Computed values

| Crystal | System | Functional | Remark | Energy change per molecule on reaction of the gas with the uncoated surface (negative if energy is released) [eV] |
|---|---|---|---|---|
| clean Cu(111) | ordered monolayer of the sulfonic acid C10H5F17O3S (R-SO3H → RSO3* + ½ H2, R = 1H,1H,2H,2H-perfluorodecyl), 3.04 molecules per nm², 1 per cell | optB88-vdW on rev-vdW-DF2 geometries | not checked against measurements | -2.19 |